RPBE//r2SCAN+rVV10 run on bare Pt(111), reaction Ru(chd)(CO)3 → C9H7O3Ru* + H* (by C-H scission; Ru(chd)(CO)3 = tricarbonyl(1,3-cyclohexadiene)ruthenium), 1.07 nm² cell (remark: r2SCAN+rVV10 missed its lab check on barriers; its electronic state is in doubt) finished: apparent activation energy relative to the separated reactants = 0.56 eV
ωB97M-V//r2SCAN+rVV10 run on a-HfO2 (6.7 OH/nm²), reaction O-H* + Hf(MeCp)2Me2 → O-Hf(MeCp)2Me* + CH4 (Hf(MeCp)2Me2 = dimethylbis(methylcyclopentadienyl)hafnium) at a full inhibitor layer of aniline (bound by aniline + OH* → C6H6N* + H2O; 4.2 per nm²), simulation cell cross-section 1.19 nm² (remark: not checked against measurements; from a constrained structure, not a true saddle; one patch of a glass that a learned potential made) finished: apparent activation energy relative to the separated reactants = 4.24 eV, ΔETS, inhibited minus uninhibited surface, each at its best site = 4.67 eV
r2SCAN+rVV10 run on bare Co(0001), reaction Ru(tmm)(CO)3 → C7H5O3Ru* + H* (by C-H scission; Ru(tmm)(CO)3 = tricarbonyl(trimethylenemethane)ruthenium) at a full inhibitor layer of ethanol (bound by EtOH → C2H5O* + ½ H2; 5.4 per nm²), 1.47 nm² cell (remark: not checked against measurements; an unconfirmed saddle; the inhibitors move aside, over an unknown barrier) finished: apparent activation energy relative to the separated reactants = 1.08 eV, ΔE‡ (from the adsorbed state) = 1.47 eV, ΔETS, inhibited minus uninhibited surface, each at its best site = 3.47 eV
HSE06-D3(BJ)//r2SCAN+rVV10 run on methylated amorphous SiO2 (a model of SiOCH), with 2.8 Si-CH3 and 1.4 OH per nm², reaction O-H* + Ru(tmm)(CO)3 → O-Ru(CO)3(tmm·H)* (Ru(tmm)(CO)3 = tricarbonyl(trimethylenemethane)ruthenium) at a full inhibitor layer of HCOOH (bound by HCOOH + OH* → CHO2* + H2O; 1.4 per nm²), less one molecule per cell,, 1.45 nm² cell (remark: not checked against measurements; one patch of a glass that a learned potential made; the slab may have a lower form) finished: apparent activation energy relative to the separated reactants = 2.15 eV, ΔE‡ (from the adsorbed state) = 2.74 eV, ΔETS, inhibited minus uninhibited surface, each at its best site = 1.71 eV, ΔE_rxn (separated reactants → adsorbed products) = 1.15 eV